r2SCAN predicts that AgAu<sub>3</sub>Ge (space group C2/c) has a density of states within about 0.2 eV of the Fermi energy of 0.272 states/eV per atom.
rSCAN predicts that Mo3PtB4 (space group Pmmm) has a reflectance at 589 nm of 60.44 %, a refractive index at a wavelength of 589 nm of 3.188, an imaginary refractive index (589 nm) of 3.833, a refractive index at a wavelength of 193 nm of 2.115 and an imaginary refractive index (193 nm) of 2.287.
SevenNet-l3i5 (machine-learned potential) gives MoCoB<sub>2</sub> (space group Pnma) a cell volume per atom of 9.3 Å³/atom.
In the lab, unstrained HgS (sphalerite, F-43m) shows an electron mass of 0.045 m_e. r2SCAN+D3(BJ) gives cinnabar (HgS) (+4.5% shear strain between [1-100] and [11-20]) a m<sub>e</sub>* of 0.59 m0.
r2SCAN predicts that HfSTe (space group F-43m) has a lattice parameter a of 11.07 angstrom, a volumetric mass density of 6.618 g/cm^3 and a mean nearest-neighbour distance of 2.668 angstrom.
SCAN gives Ba<sub>4</sub>Zr<sub>3</sub>O<sub>10</sub> (space group I4/mmm) (at 8 GPa) a theoretical electronic band gap of 3.81 eV.
PBEsol gives Au<sub>3</sub>Pd (space group I4/mmm) a second-order elastic constant C<sub>13</sub> of 177.1 GPa, a second-order elastic constant C<sub>33</sub> of 205.7 GPa, a second-order elastic constant C<sub>44</sub> of 60.63 GPa, a Poisson's ratio (Hill) of 0.417, a polycrystalline P-wave velocity of 3.563 km/s and a transverse sound velocity v<sub>t</sub> of the polycrystalline aggregate of 1.344 km/s.
PET-OMat-S (machine-learned potential) predicts that Y2RuZnC (space group P4/mmm) (+2% biaxial strain in the (100) plane, other dimensions held) has an E<sub>strain</sub> of 14.67 meV per atom and an average of the two in-plane principal stresses (tension taken as positive) of 5.854 GPa.
PET-MAD-S 1.6 (machine-learned potential) predicts that Hf3ZrC3N (space group Amm2) has a Hill-averaged shear modulus G<sub>H</sub> of 168.7 GPa, a Hill Young's modulus E<sub>H</sub> of 402.4 GPa, a Poisson's ratio (Hill) of 0.193, a polycrystalline P-wave velocity of 6.264 km/s, a transverse sound velocity v<sub>t</sub> of the polycrystalline aggregate of 3.863 km/s and a Debye temperature derived from elastic moduli of 547.7 K.
MACE-MPA-0 (machine-learned potential) predicts that Co2Cu2Ni (space group P-1) (P-1 order with 50% unlike pairs) has a cell volume per atom of 11.3 Å³/atom.
HSE06 predicts that LaCoAuGa<sub>2</sub> (space group P4/nmm) has a density of states within about 0.2 eV of the Fermi energy of 0.577 states/eV per atom.
MACE-MPA-0 (machine-learned potential) predicts that CdRhF<sub>6</sub> (space group P-31c) has a second-order elastic constant C<sub>44</sub> of 24.38 GPa, a Poisson's ratio (Hill) of 0.275, a polycrystalline P-wave velocity of 3.283 km/s, a transverse sound velocity v<sub>t</sub> of the polycrystalline aggregate of 1.829 km/s and a Debye temperature derived from elastic moduli of 246.7 K.
MACE-MPA-0+D3(BJ) (machine-learned potential) predicts that LaAlSe3 (space group R-3c) (remark: doubtful: the cell is unstable against strain in DFT) has a B<sub>0</sub> of 74 GPa.
vdW-DF gives Pt2S3 (space group R-3m) (at 4.5 GPa) a density of states within about 0.2 eV of the Fermi energy of 0.239 states/eV per atom.
PBEsol+DMFT predicts that FeCo<sub>3</sub>Au<sub>3</sub> (space group Cm) has a max. long-lived d moment (PM state) of 2.487 μB and a largest instantaneous d-shell magnetic moment of 2.732 μB.
PBEsol predicts that IrRuZnGa (space group F-43m) (+2% biaxial strain in the (110) plane) has a cell volume per atom of 13.7 Å³/atom.
HSE06 predicts that BaVBr<sub>6</sub> (space group R-3) has a max. atomic spin moment m<sub>s</sub> of 1.113 μB.
r2SCAN gives Ga<sub>2</sub>InNAs<sub>2</sub> (space group P3m1) an E<sub>form</sub> of -0.07 eV atom⁻¹.
PBEsol gives SrCuCl<sub>4</sub> (space group I4/mcm) a total magnetic moment per atom of 0.16 Bohr magnetons per atom.
r2SCAN+rVV10 gives PdNb2Te6 (space group C2/m) (-3% uniaxial strain along [010]) a cell volume per atom of 26.8 Å³/atom.
MACE-MPA-0 (machine-learned potential) predicts that PdCo<sub>2</sub>Sn<sub>2</sub> (space group Pmma) (remark: without LO-TO splitting) has a highest Γ-point phonon frequency of 229 cm-1.
rSCAN gives NbRh<sub>2</sub>Zn (space group I4/mmm) an E<sub>form</sub> of -0.59 eV atom⁻¹.
BEEF-vdW predicts that Sc<sub>4</sub>Ag<sub>2</sub>MgAl (space group R-3m) has a density of states within about 0.2 eV of the Fermi energy of 1.125 states/eV per atom.
optPBE-vdW gives RuNi<sub>2</sub>Cu<sub>3</sub> (space group Pm) a density of states within about 0.2 eV of the Fermi energy of 1.029 states/eV per atom.
vdW-DF-cx predicts that HfVNi<sub>4</sub> (space group Pmmn) has a density of states within about 0.4 eV of the Fermi energy of 0.735 states/eV per atom.
r2SCAN predicts that Sr2CoPd3Ge4 (space group P-4m2) has a density of states within about 0.2 eV of the Fermi energy of 0.482 states/eV per atom, an electron spin polarization in an energy window around E<sub>F</sub> of -3.29 % and a max. atomic spin moment m<sub>s</sub> of 1.522 μB.
PBEsol predicts that FePd2Cu (space group I4/mmm) (spins 90° spiral) has a mean nearest-neighbour distance of 2.613 angstrom.
r2SCAN gives TaHf<sub>7</sub>N<sub>4</sub> (space group P3m1) (-0.8% biaxial strain in the (0001) plane) a density of states within about 0.4 eV of the Fermi energy of 0.518 states/eV per atom, an E<sub>strain</sub> of 2.748 meV per atom and an average of the two in-plane principal stresses (tension taken as positive) of -3.537 GPa.
HSE06 gives LaTaN<sub>2</sub>O (space group Fmmm) (-1.5% biaxial strain in the (001) plane) (remark: doubtful) a m<sub>e</sub>* of 0.30 m0.
r2SCAN gives Ti<sub>2</sub>CuAl (space group P2<sub>1</sub>/m) (-2.4% uniaxial strain along [100]) a cell volume per atom of 15.0 Å³/atom.
r2SCAN gives Ba<sub>2</sub>Au<sub>3</sub>P<sub>3</sub> (space group Immm) a cell volume per atom of 23.0 Å³/atom.
r2SCAN+SOC predicts that Zr<sub>27</sub>O<sub>49</sub> (space group P3m1) (+1.6% biaxial strain in the (11-20) plane, other dimensions held) (remark: doubtful: the cells may differ in a second way, such as a distortion that only some of them made, so their differences needn't come from the stated change) has a density of states within about 0.4 eV of the Fermi energy of 0.122 states/eV per atom.